Calculated properties

compound  space group  system  experiment  method  remark  calculated height of the onset of absorption above the band gap [eV]  refractive index at 589 nm  birefringence at 589 nm
CsSrP  P4/nmm  gap: HSE06, wavelength: 589, thickness: 500  -  an independent-particle absorption spectrum (r2SCAN, shifted to HSE06's gap)  -  0.25  2.76  0.026
Cu₂LiSbS₄  No. 121  gap: HSE06, wavelength: 589, thickness: 500  -  an independent-particle absorption spectrum (r2SCAN, shifted to HSE06's gap)  -  0.02  3.15  0.797
β-GaS  P63/mmc  gap: HSE06, wavelength: 589, thickness: 500  refractive index 2.715 (at 633 nm)  an independent-particle absorption spectrum (r2SCAN+rVV10, shifted to HSE06's gap)  -  0.51  2.63  0.021
GaSr₃N₃  No. 176  gap: HSE06, wavelength: 589, thickness: 500  -  an independent-particle absorption spectrum (r2SCAN, shifted to HSE06's gap)  -  0.32  2.72  0.631
3R-InCuO₂  -  gap: HSE06, wavelength: 589, thickness: 500  -  an independent-particle absorption spectrum (r2SCAN, shifted to HSE06's gap)  -  1.40  2.15  0.195
SnIn₂ZnO₆  No. 73  gap: HSE06, wavelength: 589, thickness: 500  -  an independent-particle absorption spectrum (r2SCAN, shifted to HSE06's gap)  -  1.00  2.01  0.005
GeSe2  P42/nmc  gap: HSE06, wavelength: 589, thickness: 500  GeSe2 (phase not stated): refractive index 2.83 (at 589 nm, middle principal value)  an independent-particle absorption spectrum (r2SCAN, shifted to HSE06's gap)  -  0.18  2.98  0.366
K₂Se₂O₇  No. 15  gap: G0W0, wavelength: 589, thickness: 500  -  an independent-particle absorption spectrum (r2SCAN+rVV10, shifted to G0W0's gap)  -  0.53  1.61  0.017
ordered Mg₀.₂Cd₀.₈Se  No. 82  gap: HSE06, wavelength: 589, thickness: 500  -  an independent-particle absorption spectrum (r2SCAN, shifted to HSE06's gap)  -  0.02  2.66  0.002
Mg15SnB144N16  R3m  gap: HSE06, wavelength: 589, thickness: 500  -  an independent-particle absorption spectrum (r2SCAN, shifted to HSE06's gap)  -  0.42  2.90  0.014
NaMnVO4  Pnma  gap: HSE06, wavelength: 589, thickness: 500  -  an independent-particle absorption spectrum (r2SCAN+U, shifted to HSE06's gap)  -  0.03  2.12  0.067
SrLiSb  No. 62  gap: HSE06, wavelength: 589, thickness: 500  -  an independent-particle absorption spectrum (r2SCAN, shifted to HSE06's gap)  -  0.58  3.62  0.048
GaAlS3  Cc  gap: HSE06, wavelength: 589, thickness: 500  -  an independent-particle absorption spectrum (r2SCAN, shifted to HSE06's gap)  -  0.11  2.32  0.026
BaZn2P2  Pnma  gap: HSE06, wavelength: 589, thickness: 500  -  an independent-particle absorption spectrum (r2SCAN, shifted to HSE06's gap)  -  0.81  3.85  0.369
LaTl₃O₆  No. 11  gap: HSE06, wavelength: 589, thickness: 500  -  an independent-particle absorption spectrum (r2SCAN, shifted to HSE06's gap)  -  0.22  2.71  0.182
MoLu₂O₆  No. 15  gap: HSE06, wavelength: 589, thickness: 500  -  an independent-particle absorption spectrum (r2SCAN, shifted to HSE06's gap)  -  0.59  2.24  0.127
cubic In₂Ge₂O₇  -  gap: HSE06, wavelength: 589, thickness: 500  -  an independent-particle absorption spectrum (r2SCAN, shifted to HSE06's gap)  -  0.90  2.02  0.000
Hg₂GeSe₄  No. 82  gap: HSE06, wavelength: 589, thickness: 500  -  an independent-particle absorption spectrum (r2SCAN+rVV10, shifted to HSE06's gap)  -  0.05  3.39  0.112
AgAsS₂  No. 148  gap: HSE06, wavelength: 589, thickness: 500  refractive index 2.6 (trechmannite, at 671 nm, lithium light), size of the birefringence 0.05 (trechmannite, at 589 nm)  an independent-particle absorption spectrum (r2SCAN+rVV10, shifted to HSE06's gap)  -  0.22  3.17  0.447
Ag2Zn2Mo3O12  P1  gap: HSE06, wavelength: 589, thickness: 500  -  an independent-particle absorption spectrum (r2SCAN+U, shifted to HSE06's gap)  -  0.26  2.14  0.039
monoclinic Nb₂SrO₆  -  gap: HSE06, wavelength: 589, thickness: 500  -  an independent-particle absorption spectrum (r2SCAN, shifted to HSE06's gap)  -  0.25  2.19  0.122
In₈Zn₈SbP₇S₈  No. 1  gap: HSE06, wavelength: 589, thickness: 500  -  an independent-particle absorption spectrum (r2SCAN, shifted to HSE06's gap)  -  0.18  2.93  0.096
Zn₂BaO₃  No. 71  gap: HSE06, wavelength: 589, thickness: 500  -  an independent-particle absorption spectrum (r2SCAN, shifted to HSE06's gap)  -  0.62  2.05  0.011
HoTa3O9  P21/m  gap: HSE06, wavelength: 589, thickness: 500  -  an independent-particle absorption spectrum (r2SCAN, shifted to HSE06's gap)  4f levels left out  0.16  2.18  0.084